First-principles data

Task: estimate the DFT-PBE result for C2N3Nb5 in R-3m, rhombohedral (biaxial ε∥ = +1%, (10-10) plane).
Answer: volume 11 Å³/atom

Q: What does DFT-PBE give for rutile O2Sn?
A: The formation energy from the elements is -1.6 eV atom⁻¹.
In experiments on it, the formation enthalpy is -577.6 kJ/mol (tetragonal, 298.15 K).